First-principles data

formula, case, theory, remark, reaction energy per added molecule (from 0 to 0.8 per nm²) [eV], reaction energy per added molecule (from 0.8 to 1.7 per nm²) [eV]
amorphous HfO2 with 6.7 OH per nm², "inhibitor layer of 1,3-dimethylimidazol-2-ylidene (bound by IMe + H* → C5H9N2*), 1.19 nm² cell", ωB97M-V//r2SCAN+rVV10, r2SCAN+rVV10 missed its lab check on layers' densities and losses; one more molecule would fit; one patch of a glass that a learned potential made, -1.84, -1.03